{"formula": "layered hexagonal AlN (layers constrained to be planar) doped with 18.8% Ca on the cation sublattice and charge-compensated by 6.25% vacancies on the N sublattice", "case": "stress-free, one quasi-random Al39Ca9N45 cell", "xc": "HSE06 on r2SCAN+rVV10 geometries", "remark": "not checked against measurements", "valence-band-edge shift from the wurtzite phase, referenced to the anions [eV]": 0.75, "shift of the conduction band minimum from its wurtzite-phase value, referenced to the anions [eV]": 0.66}
{"formula": "Sr-substituted ZnO in the layered hexagonal phase, kept flat, with Sr at 16.7% cation-site occupancy", "case": "stress-free, one quasi-random Zn40Sr8O48 cell", "xc": "HSE06 on r2SCAN+rVV10 geometries", "remark": "not checked against measurements", "valence-band-edge shift from the wurtzite phase, referenced to the anions [eV]": 0.05, "shift of the conduction band minimum from its wurtzite-phase value, referenced to the anions [eV]": 0.02}